Computed values

HSE06 run on Rh6NiPt (Cmmm, #65) (remark: doubtful) finished: volume = 13.6 Å3/atom
optB88-vdW run on LiLa2NbO6 (P2_1/c, #14) (remark: doubtful) finished: hole effective mass (harmonic mean over directions) = 2.406 m₀
SOGGA run on MnPt7Si2 (I4/mmm, #139), uniaxial strain ε = -2% along [001] finished: electronic density of states near the Fermi level (within about 0.2 eV) = 0.440 states/eV per atom, spin polarization P close to the Fermi level = 10.57 %, maximum local spin moment = 3.747 Bohr magnetons
r2SCAN0 run on Ga4Al3N3As4 (Imm2, #44) finished: computed band gap = 1.59 eV
r2SCAN+D3(BJ)-ATM run on C2H6N4Se2 (P2_1/c, #14), at 4.5 gigapascals finished: CBM effective mass = 1.84 m₀
r2SCAN-L run on TiZnBi (I4/mmm, #139) finished: heat of formation = -0.17 eV atom⁻¹
HSEsol run on Cr3Co (Pm-3n, #223) finished: electronic density of states near the Fermi level (within about 0.2 eV) = 0.385 states/eV per atom, spin polarization P close to the Fermi level = 42.01 %, maximum local spin moment = 1.899 Bohr magnetons
r²SCAN run on CaB2Se4 (Cccm, #66), constrained to the CaB2S4 lattice (remark: doubtful) finished: hole effective mass (harmonic mean over directions) = 0.439 m₀
r²SCAN run on VMo2Si3C6 (P3m1, #156) finished: computed band gap = 0.00 eV
LDA run on HfMnIrGe (F-43m), on the lattice of TiMnIrGe finished: bulk modulus B0 = 363 GPa
PBEsol run on FeRh3Al2 (P4/mmm, #123), -1.6% isotropic strain within the (001) plane finished: a-axis lattice constant = 2.907 Å, unit cell dimension c = 9.143 Å, density ρ = 8.993 g/cm3, average distance from each atom to its closest neighbor = 2.545 Å, smallest first-neighbour distance of aluminum = 2.530 Å, d_max from Al to its first coordination shell = 2.564 Å
PET-OMAD-S (machine-learned potential) run on NbZrW2C4 (P2/m) finished: G_VRH = 152.2 GPa, isotropic Young's modulus in the Voigt–Reuss–Hill (VRH) scheme = 389.2 GPa, Poisson's ratio (Voigt–Reuss–Hill average) = 0.279, polycrystalline longitudinal sound velocity = 6.601 km s⁻¹, speed of sound (shear waves, polycrystal) = 3.657 km s⁻¹, ΘD (elastic) = 546.3 K
PBEsol run on ScHf2Fe9 (R-3m, #166), +4.5% isotropic strain within the (0001) plane finished: net magnetization = 1.26 Bohr magnetons per atom
PBEsol run on W3BC3 (Imm2, #44) finished: heat of formation = 0.72 eV atom⁻¹
AM05 run on delta-Pd2Al3 (P-3m1) finished: electronic density of states near the Fermi level (within about 0.2 eV) = 0.234 states/eV per atom
r²SCAN run on ZrPdAuIn (F-43m, #216), +1% isotropic strain within the (111) plane finished: volume = 18.8 Å3/atom
PBEsol run on Ba2SnIn (Cm) (remark: doubtful: it relaxed to a cell whose proportions differ from the given one's by over 8%) finished: volume = 44.4 Å3/atom
PET-MAD-S 1.6 (machine-learned potential) run on HfPtGe (P-62m, #189) finished: heat of formation = -0.91 eV atom⁻¹
HSE06 run on Pb4MnSe2Te3 (I4mm, #107), -2.4% isotropic strain within the (001) plane (remark: not the ground state) finished: volume = 29.7 Å3/atom
PET-OMat-S (machine-learned potential) run on Ni3Cu3Ga2 (Pmmm) finished: volume = 11.9 Å3/atom
rMS-RPBEl run on Nb6MnAl (Pm-3) finished: electronic density of states near the Fermi level (within about 0.2 eV) = 0.660 states/eV per atom
HSEsol run on WSe2 (Pa-3), at 8 GPa finished: computed band gap = 0.00 eV [observed: WSe2 (P63/mmc) at ambient pressure: band gap 1.2 eV (indirect)]
PBEsol run on V2Bi5O12 (C2/m), spins ferromagnetic finished: net magnetization = 0.05 Bohr magnetons per atom
r²SCAN run on Zr3Si5C8 (P3m1, #156), constrained to the Ti3Si5C8 lattice finished: computed smallest direct gap = 0.355 eV